According to r2SCAN, Ba3Pb2MgO6 [P-3m1] has a formation energy of -2.3 eV per atom.